Computed values

A (010) slab of monoclinic Cu2CdSiTeS3 (Cm) was studied in r2SCAN, where its specific surface energy equals 0.48 J/m². Within r2SCAN, a (101) slab of scheelite-type SrMoO4 is found to have a specific surface energy of 0.65 J/m². A (0001) slab of trigonal lanthanum aluminum iodide La3Al2I4 (P-3m1) was studied in r2SCAN, where its specific surface energy equals 0.03 J/m². Within r2SCAN, a (010) slab of orthorhombic BeSiP2 (Pna2_1) is found to have a specific surface energy of 1.15 J/m².